formula  symmetry  functional  result
Rb4RhO5  I4  r²SCAN  net magnetization 0.00 μB per atom
orthorhombic YPt₂In  Amm2  r²SCAN  Drude plasma energy ħΩ_p 4.21 eV; RMS Fermi velocity 6.70 ×10⁵ m/s; bulk resistivity × electron mean free path 20.5 ×10⁻¹⁶ Ω m²; smallest intraband plasma frequency 2.56 eV; ωp,max 5.44 eV; product of bulk resistivity and mean free path (ρ0λ) along the optimal axis 13.0 ×10⁻¹⁶ Ω m²
tetragonal Li₄Au₂CdAl  P4̄m2  r²SCAN  Au–Al nearest-neighbor distance 2.63 Å; Li–Au nearest-neighbor distance 2.63 Å; nearest-neighbour spacing d(Li–Li) 2.71 Å; Li–Cd nearest-neighbor distance 2.76 Å
ZnCo(PO4)(OH)  P-1  r²SCAN+U shifted to the HSE06 gap  refractive index at 589 nm at 8° to the c axis 1.66; refractive index n at 34° from [100] (λ = 589 nm) 1.67; refractive index at 589 nm for light polarized at 38° to b 1.69
orthorhombic NaLi₂I₂Br  Cmc2₁  r²SCAN+rVV10  calculated band-gap energy 4.65 eV
tetragonal Ba₂Mn₃As₂O₂  I4/mmm  r²SCAN  largest local spin moment inside an integration sphere 3.96 μ_B
monoclinic Cs₃AuO₂  P2₁/c  r²SCAN+rVV10  calculated band-gap energy 2.19 eV
Li2AgSbBr6  R3  r²SCAN+rVV10  formation enthalpy -1.03 eV atom⁻¹
telluronevskite (Bi₃TeSe₂)  -  r²SCAN+rVV10  Drude plasma energy ħΩ_p 0.40 eV; RMS Fermi velocity 3.01 ×10⁵ m/s; smallest intraband plasma frequency 0.09 eV; ωp,max 0.49 eV; product of bulk resistivity and mean free path (ρ0λ) along the optimal axis 704 ×10⁻¹⁶ Ω m²
triclinic BaCdZn₂F₈  P1̄  r²SCAN shifted to the HSE06 gap  static refractive index n(0) 1.50; optical dielectric constant 2.26; optical constant n at 589 nm 1.51; birefringence in the long-wavelength limit 0.022; birefringence at 589 nm 0.023; νd 79
monoclinic La₆P₂NS₃  C2/m  r²SCAN+rVV10  La–N nearest-neighbor distance 2.68 Å; La–P nearest-neighbor distance 2.90 Å; La–S nearest-neighbor distance 2.92 Å
triclinic C₁₂H₁₆N₂OS  P1̄  r²SCAN+rVV10  conduction-band effective mass 4.40 m_e
orthorhombic Mg₃Cu₅  Cmmm  r²SCAN  partial DOS of Cu 3d states at EF per eV and Cu atom 0.070
orthorhombic MoCrP  Pnma  r²SCAN  largest local spin moment inside an integration sphere 1.93 μ_B; energy of the lowest competing magnetic order relative to the lowest altermagnetic order -38 meV per magnetic atom
hexagonal Ti₂GeN  P6₃/mmc  r²SCAN  DOS at EF 0.50 per eV per atom
rhombohedral Rh₂PdSn₄  R3̄m  r²SCAN  second-order elastic constant C11 160 GPa; second-order elastic constant C12 112 GPa; second-order elastic constant C13 90.6 GPa; second-order elastic constant C33 194 GPa; second-order elastic constant C44 63.8 GPa; second-order elastic constant C14 2.1 GPa